DFT results

6R-TaSe₂ (R3m), Sb dopant on a Se site (Sb(Se)) (site 2 of 4), sublattice concentration 1/16
functional: rVV10
substitution energy E_sub: 2.02 eV

W₂OF₈ (C2/m), Nb dopant on a W site (Nb(W)), sublattice concentration 1/6
functional: rVV10
substitution energy E_sub: -3.05 eV

beta1-Cu₃Al (Fm-3m), W dopant on a Cu site (W(Cu)) (next to 4 Al and 4 Cu), sublattice concentration 1/24
functional: r2SCAN+D3(BJ)-ATM
substitution energy E_sub: 2.01 eV

Pd₃In (Pm-3m), Ge dopant on an In site (Ge(In)), sublattice concentration 1/8
functional: PBEsol
substitution energy E_sub: 0.18 eV

ScCu₅ (F-43m), Lu dopant on a Sc site (Lu(Sc)), sublattice concentration 1/4
functional: PET-OMat-S (machine-learned potential)
substitution energy E_sub: -0.22 eV

MgZnSn (Cmc21), In substituting for Zn, 1 in 8
functional: LDA
remark: doubtful: it includes the strain energy of another functional's geometry
substitution energy E_sub: 0.33 eV

BaZrAs₂O₈ (P-3), Bi dopant on an As site (Bi(As)), sublattice concentration 1/6
functional: HSE06
remark: doubtful: it includes the strain energy of another functional's geometry
substitution energy E_sub: 3.88 eV

InSn (P-6m2), Ga dopant on an In site (Ga(In)), sublattice concentration 1/18
functional: r2SCAN
substitution energy E_sub: 0.26 eV

Ti₃S₄Se₂ (P3m1), As dopant on a Se site (As(Se)) (site 2 of 2), sublattice concentration 1/8
functional: HSE06+D3(BJ)
substitution energy E_sub: 1.79 eV

Ti₃Ga₂N (P4₁32), C dopant on a N site (C(N)), sublattice concentration 1/4
functional: r2SCAN
substitution energy E_sub: 2.14 eV

TiNbZnSn (Pmmm), Sb dopant on a Sn site (Sb(Sn)), sublattice concentration 1/8
functional: PET-OMat-S (machine-learned potential)
substitution energy E_sub: 0.16 eV

Zn3Mo2O9 (P21/m), S substituting for O (site 5 of 7), 1 in 36
functional: AM05
remark: doubtful: it includes the strain energy of another functional's geometry
substitution energy E_sub: 2.60 eV

Sn2GeS2Se4 (P3m1), Bi substituting for Sn (next to 3 S and 3 Se), 1 in 8
functional: rVV10
remark: doubtful: it relaxed to a cell whose proportions differ from the given one's by over 8%
substitution energy E_sub: 0.83 eV

A15 Nb₃Pt (Pm-3n), Ni dopant on a Pt site (Ni(Pt)), sublattice concentration 1/8
functional: PET-OMat-S (machine-learned potential)
substitution energy E_sub: 1.49 eV

Ga₄Al₃P₂As₅ (R3m), Fe dopant on a Ga site (Fe(Ga)) (site 3 of 4), sublattice concentration 1/12
functional: r2SCAN+rVV10
substitution energy E_sub: 1.73 eV

CaSi₃ (I4/mmm), Mg dopant on a Ca site (Mg(Ca)) (17-fold site), sublattice concentration 1/16
functional: PET-OMAD-S (machine-learned potential)
substitution energy E_sub: 1.69 eV

palmierite-type Ba3Nb2O8 (R-3m), In substituting for Nb, 1 in 4
functional: r2SCAN
substitution energy E_sub: 10.04 eV

Sb₄O₅Cl₂ (P2₁/c), S dopant on a Cl site (S(Cl)), sublattice concentration 1/8
functional: SevenNet-0 (machine-learned potential)
substitution energy E_sub: 1.79 eV

Sr₂HgP₂ (Cmc2₁), As dopant on a P site (As(P)) (8-fold site), sublattice concentration 1/12
functional: OFR2
remark: doubtful: it includes the strain energy of another functional's geometry
substitution energy E_sub: -0.13 eV

Mg₃Cd₃S₂Se₄ (P3m1), Cl dopant on a S site (Cl(S)) (next to 4 Mg), sublattice concentration 1/8
functional: LAK
remark: doubtful: it includes the strain energy of another functional's geometry
substitution energy E_sub: 1.34 eV

Sc2S3 (Fddd), Cu substituting for Sc (site 2 of 2), 1 in 16
functional: PBEsol
substitution energy E_sub: 6.28 eV

tetragonal FeSi₂, Rh dopant on a Si site (Rh(Si)), sublattice concentration 1/16
functional: AM05
remark: doubtful: it includes the strain energy of another functional's geometry
substitution energy E_sub: 0.60 eV

hexagonal WSi2 (P6222), Ti substituting for Si, 1 in 18
functional: SevenNet-l3i5+D3(BJ) (machine-learned potential)
substitution energy E_sub: -0.77 eV

ZnTiN2 (Pna21), V substituting for Ti, 1 in 8
functional: r2SCAN+D3(BJ)-ATM
substitution energy E_sub: 1.80 eV